DFT results

gas-phase dissociative ionization e⁻ + SiEt2Cl2 → SiEtCl2⁺ + C2H5 + 2 e⁻ by PBE0-D3(BJ)//ωB97X-D3(BJ) (remark: not checked against measurements) → thermochemical onset at 0 K 10.84 eV
gas-phase dissociative electron attachment e⁻ + Ga(EtCp)Me2 → GaMe2⁻ + EtCp by ωB97M-V//ωB97X-D3(BJ) (remark: not checked against measurements) → thermochemical onset at 0 K 1.91 eV
dipolar dissociation (DD) channel e⁻ + P(O)H2 → H⁻ + [P(O)H]⁺ + e⁻ (gas phase) by ωB97M-V//ωB97X-D3(BJ) (remark: not checked against measurements) → thermochemical onset at 0 K 11.52 eV
electron-attachment-induced cleavage of vapor-phase SiCl(OSiH3) into neutral Si(OSiH3) and the atomic chlorine anion by r²SCAN-D4//ωB97X-D3(BJ) (remark: not checked against measurements) → thermochemical onset at 0 K 1.07 eV
gas-phase dissociative ionization e⁻ + HfCl(OMe)2 → HfCl(OMe) + OCH3⁺ (rearranged) + 2 e⁻ by ωB97M-V//ωB97X-D3(BJ) (remark: not checked against measurements; the spin-orbit correction may lower a closed shell slightly too much) → thermochemical onset at 0 K 12.07 eV
the gas-phase ion-pair formation e⁻ + NbF4(NCO) → NbF4⁺ + NCO⁻ + e⁻ by PBE0-D3(BJ)//ωB97X-D3(BJ) (remark: not checked against measurements) → thermochemical onset at 0 K 8.60 eV
the gas-phase dissociative electron attachment e⁻ + SiBr(OMe)2 → SiBr(OMe)⁻ + OCH3 by PBE0-D3(BJ)//ωB97X-D3(BJ) (remark: not checked against measurements) → thermochemical onset at 0 K 2.13 eV
gas-phase dissociative ionization e⁻ + Ir(iPr-amd)(CO)2 → Ir(CO)2⁺ + iPr-amd + 2 e⁻, iPr-amd: N,N'-diisopropylacetamidinato by B2GP-PLYP-D3(BJ)//ωB97X-D3(BJ) (remark: not checked against measurements; a ground state's spin is unsure) → thermochemical onset at 0 K 13.41 eV
dipolar dissociation (DD) channel e⁻ + NbOBr → O⁻ + [NbBr]⁺ + e⁻ (gas phase) by r²SCAN-D4//ωB97X-D3(BJ) (remark: not checked against measurements) → thermochemical onset at 0 K 13.26 eV
gas-phase dissociative electron attachment e⁻ + Si(OtBu) → Si⁻ + OtBu by ωB97M-V//ωB97X-D3(BJ) (remark: not checked against measurements) → thermochemical onset at 0 K 3.34 eV
gas-phase electron-impact dissociative ionization e + ZrF3Cl → ZrF3⁺ + Cl + 2e by CCSD(T)//ωB97X-D3(BJ) (remark: not checked against measurements) → thermochemical onset at 0 K 13.02 eV
gas-phase dissociative ionization e⁻ + Al(vinyl)Cl → Al(vinyl) + Cl⁺ + 2 e⁻ by ωB97M-V//ωB97X-D3(BJ) (remark: not checked against measurements) → thermochemical onset at 0 K 16.44 eV